Computed values

Compound, Functional, Remark, ΔE for adatom–surface atom exchange [eV]
one adsorbed In atom on an Au(100) substrate, r²SCAN+rVV10, -, 0.225
isolated Co adatom on Al(111) with 25% Ge in the top layer, r²SCAN+rVV10, "the adatom is metastable, as it's lower once it enters or rearranges the surface; functionals disagree on its spin; the added element's arrangement is assumed", -2.152